compound	symmetry	case	functional	remark	result
wolframite-type gallium orthotantalate	P2/c, No. 13	Pt-on-Ga substitution, 1-in-4 replacement	DFT (PBEsol)	doubtful: the moment doesn't fit the electron count, so bands are partly filled on this k-mesh	net spin moment of the cell 0.561 μB; largest spin moment on one atom 0.254 μB
Ba2LaRuO6	P-1, No. 2	neutral La antisite on the Ba site, 30 atoms per supercell	MVS	not the ground state	net spin moment of the cell 7.998 μB; largest spin moment on one atom 2.001 μB
Al5PAs2Sb2	R3m	neutral Al vacancy (site 4 of 5), 70-atom cell	DFT (LDA)	doubtful	net spin moment of the cell 1 μB
Sr4IrO6	R-3c	Pb substituting for Ir, 1 in 4	DFT (LDA)	-	net spin moment of the cell 3 μB; largest spin moment on one atom 0.663 μB
CrTi2ZrN4	P4/mmm, No. 123	neutral vacant N site (next to 4 Ti and 2 Zr), 32 atoms per supercell	DFT (r2SCAN)	doubtful	net spin moment of the cell 12.09 μB
WMoS2Se2	Pmm2	neutral Mo-on-Se antisite (next to 2 Mo and 1 W), 24-atom cell	DFT (LDA)	-	net spin moment of the cell 1.961 μB; largest spin moment on one atom 1.419 μB
zinc-blende AlP	F-43m	Ni substituting for Al, 1 in 27	r2SCAN+rVV10	-	net spin moment of the cell 2.997 μB; largest spin moment on one atom 1.324 μB
Rb2TiCl4Br2	I4/mmm, No. 139	Se-on-Cl substitution, 1-in-16 replacement	SCAN+rVV10	-	net spin moment of the cell 1 μB; largest spin moment on one atom 0.506 μB
zircon gadolinium orthovanadate	-	Si-on-O substitution, 4.17% Si doping	DFT (PBEsol)	-	net spin moment of the cell 43.97 μB; largest spin moment on one atom 6.882 μB
CsAgBr2Cl	I4/mmm, No. 139	Se-on-Cl substitution, 1-in-6 replacement	TM	doubtful: the moment doesn't fit the electron count, so bands are partly filled on this k-mesh	net spin moment of the cell 0.858 μB; largest spin moment on one atom 0.291 μB
cinnabar mercury(II) telluride	-	vanadium-on-Hg substitution, 1-in-12 replacement	TASK	-	net spin moment of the cell 3.007 μB; largest spin moment on one atom 2.793 μB
Cs2MnCl6	Fm-3m	neutral Mn interstitial, 36-atom cell	DFT (r2SCAN)	-	net spin moment of the cell 19 μB; largest spin moment on one atom 4.164 μB
Rb3OI	Pm-3m	S substituting for I, 1 in 8	DD-RSH-CAM	-	net spin moment of the cell 1 μB; largest spin moment on one atom 0.163 μB
LuH2O2Cl	P2_1/m, No. 11	neutral vacant Lu site, 24 atoms per supercell	r2SCAN+D3(BJ)-ATM	-	net spin moment of the cell 3 μB; largest spin moment on one atom 1.026 μB
Ga6PAs5	Pm, No. 6	Sn-on-As substitution (site 3 of 5), 1-in-10 replacement	GAM	doubtful	net spin moment of the cell 0.429 μB; largest spin moment on one atom 0.094 μB
Cd5Zn3Se2Te6	R3m, No. 160	neutral vacant Cd site (site 1 of 5), 48 atoms per supercell	DFT (PBEsol)	doubtful	net spin moment of the cell 0.150 μB; largest spin moment on one atom 0.020 μB
RbH3O2	Cc, No. 9	P-on-O substitution (3-fold site), 1-in-12 replacement	PBEsol+SOC	-	net spin moment of the cell 1 μB; largest spin moment on one atom 0.350 μB; largest orbital moment on one atom, in size 0.009 μB
LiNbO3-type lithium metatantalate	-	Be-on-Li substitution, 1-in-8 replacement	TASK	doubtful	net spin moment of the cell 0.313 μB; largest spin moment on one atom 0.104 μB
KBa2TlI6	R3	Cs substituting for Ba (site 1 of 2), 1 in 8	DFT (LDA)	doubtful: the moment doesn't fit the electron count, so bands are partly filled on this k-mesh	net spin moment of the cell 0.788 μB; largest spin moment on one atom 0.117 μB
Ga3NAs2	Pmm2, No. 25	neutral vacant N site, 24 atoms per supercell	PBE0	doubtful	net spin moment of the cell 0.000 μB; largest spin moment on one atom 0.000 μB
SrHgAs2O7	P-1	N substituting for O (site 4 of 7), 1 in 28	DFT (r2SCAN)	-	net spin moment of the cell 1 μB; largest spin moment on one atom 0.633 μB
zincblende zinc monoselenide	F-43m, No. 216	Rh-on-Zn substitution, 1-in-16 replacement	DFT (r2SCAN)	-	net spin moment of the cell 3 μB; largest spin moment on one atom 1.738 μB
potassium metatantalate	Cmmm, No. 65	neutral vacant O site (site 2 of 3), 40 atoms per supercell	TASK	doubtful: the moment doesn't fit the electron count, so bands are partly filled on this k-mesh	net spin moment of the cell 1.346 μB; largest spin moment on one atom 0.210 μB
CaMgF4	C2/c, No. 15	neutral interstitial Cu, 24 atoms per supercell	r2SCAN+D3(BJ)	-	net spin moment of the cell 1 μB; largest spin moment on one atom 0.146 μB
double perovskite barium lutetium tantalate	-	W-on-Ta substitution, 1-in-4 replacement	DFT (r2SCAN)	-	net spin moment of the cell 1 μB; largest spin moment on one atom 0.469 μB
MgZn5S3Se3	Cm, No. 8	P-on-S substitution (next to 2 Mg and 2 Zn), 11.1% P doping	PBEsol+U	-	net spin moment of the cell 0.988 μB; largest spin moment on one atom 0.227 μB
bichromate of potash	C2/c, No. 15	vanadium-on-Cr substitution, 1-in-8 replacement	PBEsol+U	-	net spin moment of the cell 1 μB; largest spin moment on one atom 0.587 μB
Ba2ZnAs2	C2/c, No. 15	Au-on-Zn substitution, 1-in-6 replacement	DFT (LDA)	doubtful	net spin moment of the cell 0.001 μB; largest spin moment on one atom 0.000 μB
Sm3InN	Pm-3m, No. 221	Tl-on-In substitution, 1-in-8 replacement	hybrid DFT (HSE06)	-	net spin moment of the cell 128.6 μB; largest spin moment on one atom 5.163 μB
scandium orthoaluminate perovskite	-	Mo-on-Al substitution, 1-in-8 replacement	DFT (LDA)	-	net spin moment of the cell 3.001 μB; largest spin moment on one atom 2.149 μB
alpha-mercury(II) sulfide	-	Re-on-Hg substitution, 1-in-12 replacement	DSH	-	net spin moment of the cell 1 μB; largest spin moment on one atom 0.994 μB
Ag2PbGeS4	Ama2, No. 40	Br-on-S substitution (site 3 of 3), 12.5% Br doping	DFT (r2SCAN)	-	net spin moment of the cell 1 μB; largest spin moment on one atom 0.219 μB